Calculated properties

Calculations on an O atom (bonded to 3 In; 3.22 Å from the defect) at interstitial H (charge -1; as H on metal; nearest metals In at 1.8 Å, Zn at 2.0 Å, In at 2.2 Å, In at 2.7 Å and Zn at 2.8 Å) in glassy InGaZnO4 with LAK on r²SCAN geometries (remark: such values missed their lab check; a learned potential made the glass; usually not the lowest form at this charge) yield a ¹⁷O quadrupole coupling constant (C_Q) of 5.21 MHz.